{"formula": "Mn₂Fe₄PtNi₅", "sg": "Pmm2", "xc": "PET-OMat-S (machine-learned potential)", "lowest optical phonon at the zone centre (negative if imaginary) [cm⁻¹]": 40.86}
{"formula": "ordered Zn₀.₈₇₅Hg₀.₁₂₅Se₀.₈₇₅Te₀.₁₂₅", "sg": "P3m1", "xc": "GLLB-SC", "calculated smallest direct gap [eV]": 0.607}